We ran r²SCAN on Ti$_{4}$N$_{3}$ (Cmmm) and found that its resistivity at 300 K (a) is 29 μΩ cm, its resistivity at 300 K (b) is 35 μΩ cm and its resistivity at 300 K (c) is 27 μΩ cm.
When L12 MnZn$_{3}$ (Pm$\bar{3}$m) is calculated with PBEsol, the resistivity at 300 K (a) is 16 μΩ cm, the resistivity at 300 K (b) is 16 μΩ cm and the resistivity at 300 K (c) is 16 μΩ cm.
When Ca$_{2}$NiSi$_{3}$ (Fmmm) is calculated with r²SCAN, the resistivity at 300 K (a) is 23 μΩ cm, the resistivity at 300 K (b) is 65 μΩ cm and the resistivity at 300 K (c) is 19 μΩ cm.
When C16 Zr$_{2}$Ni (I4/mcm) is calculated with r²SCAN, the resistivity at 300 K (a) is 78 μΩ cm and the resistivity at 300 K (c) is 120 μΩ cm.
When Sc4Bi3Te (Cmmm) is calculated with PBEsol+SOC, the resistivity at 300 K (a) is 26 μΩ cm, the resistivity at 300 K (b) is 25 μΩ cm and the resistivity at 300 K (c) is 26 μΩ cm.
We ran r²SCAN on Y$_{3}$Ir$_{2}$AuIn$_{3}$ (P$\bar{6}$2m) and found that its resistivity at 300 K (a) is 70 μΩ cm and its resistivity at 300 K (c) is 24 μΩ cm.
When BaZn2Sn2 (P4/nmm) is calculated with PBEsol+SOC, the resistivity at 300 K (a) is 16 μΩ cm and the resistivity at 300 K (c) is 120 μΩ cm.
We ran r²SCAN on Nb$_{3}$B$_{3}$C (Cmcm) and found that its resistivity at 300 K (a) is 24 μΩ cm, its resistivity at 300 K (b) is 55 μΩ cm and its resistivity at 300 K (c) is 23 μΩ cm.